Simulation summary

Formula	Symmetry	System	Method	Remark	Result
rutile stannic oxide	-	Co(Sn), charge +1, spin 1, about C2v symmetry, nucleus: Co with 6 O at 1.81 to 1.99 Å, part of the defect and with the most spin	r2SCAN on HSE06 geometries	not checked against measurements; the ground state is unsure	quadrupolar coupling constant C_Q of ⁵⁹Co -111 MHz
α-Al2O3	R-3c	interstitial Co, charge 0, spin 1/2, about C1 symmetry, nucleus: Co with 4 O at 1.91 to 2.24 Å and 1 Al at 2.07 Å, part of the defect and with the most spin	HSE06	not checked against measurements; this charge is never the stable one	quadrupolar coupling constant C_Q of ⁵⁹Co -117 MHz; asymmetry parameter η 0.37